Formula & Space group & Case & measured & Theory & Remark & Result \\
\hline
InYNAs & P3m1 & - & - & LDA & - & hole effective mass (harmonic mean over directions) 0.181 mₑ \\
HfSiC2 & P3m1 & +2% [1-100] uniaxial strain & - & PBE & - & hole effective mass (harmonic mean over directions) 1.980 mₑ; ΔE vs. the undeformed cell 3.313 meV atom⁻¹; σ (uniaxial, tension positive) 4.030 GPa \\
TlScSe2 & I4/mcm & - & - & PBEsol & - & hole effective mass (harmonic mean over directions) 0.621 mₑ \\
wurtzite BeSe & P63mc & - & - & PBE & - & hole effective mass (harmonic mean over directions) 0.429 mₑ \\
NaLi7Se4 & P-43m & - & - & PBEsol & - & hole effective mass (harmonic mean over directions) 0.614 mₑ; Voigt–Reuss–Hill shear modulus 22.22 GPa; VRH-averaged elastic modulus E 54.61 GPa; max. Γ phonon freq. (computed cell) 431.6 cm⁻¹; mixing enthalpy with respect to Fm-3m Li2Se and Fm-3m Na2Se 25.54 meV atom⁻¹; Poisson's ratio from the Hill-averaged bulk and shear moduli 0.229 \\
AlB2N2P & I-4m2 & -2.4% [100] uniaxial strain & - & r2SCAN & - & hole effective mass (harmonic mean over directions) 0.350 mₑ \\
nitratine (nitrate of soda) & R-3c & P = 5 GPa & - & LDA & doubtful & hole effective mass (harmonic mean over directions) 5.710 mₑ \\
ilmenite-type magnesium metasilicate & - & - & - & PBEsol & doubtful & hole effective mass (harmonic mean over directions) 2.202 mₑ \\
InAlN2 & R-3m & - & - & PBEsol & doubtful & hole effective mass (harmonic mean over directions) 0.699 mₑ \\
YLuV2O8 & I-4m2 & - & - & PBEsol & doubtful & hole effective mass (harmonic mean over directions) 5.026 mₑ \\
B2AlN3 & Imm2 & - & - & LDA & doubtful & hole effective mass (harmonic mean over directions) 0.787 mₑ \\
zincite (zinc(II) oxide) & - & - & hole mass 0.59 m_e (overall value) & LDA & - & hole effective mass (harmonic mean over directions) 0.454 mₑ \\
calcium carbodiimide & R-3m & - & - & GLLB-SC & - & hole effective mass (harmonic mean over directions) 0.994 mₑ \\
MgZnO2 & P-4m2 & +2% biaxial strain in the (100) plane & - & PBEsol & - & hole effective mass (harmonic mean over directions) 0.787 mₑ; Voigt–Reuss–Hill shear modulus 43.58 GPa; VRH-averaged elastic modulus E 116.6 GPa; ΔE vs. the undeformed cell 5.758 meV atom⁻¹; mean biaxial stress (tension positive) 4.364 GPa \\
ScCuS2 & P3m1 & +0.8% [0001] uniaxial strain & - & GLLB-SC & - & hole effective mass (harmonic mean over directions) 0.538 mₑ \\
lithium carbodiimide & I4/mmm & P = 6 GPa & - & rSCAN & - & hole effective mass (harmonic mean over directions) 1.050 mₑ \\